Calculated properties

At the rev-vdW-DF2 level, atomic Br adsorbed on Ru(0001), with a quarter layer of O in hcp hollows (2×2) (surface coverage 0.99 /nm²) shows a shortest adsorbate–surface Br–Ru distance of 2.61 Å.
At the r2SCAN+rVV10 level, the SiBr₄/RuAl(110) adsorption system with a bare substrate (1.00 intact molecules per nm²) (remark: at best metastable, as a reacted form is lower in r2SCAN+rVV10) shows a shortest adsorbate–surface Br–Ru distance of 2.65 Å and a largest Δr(Br–Si) upon adsorption of 0.047 Å.